DFT results

* CaPbZr2O6 (Amm2): RPBE calculated Eg (direct) 3.384 eV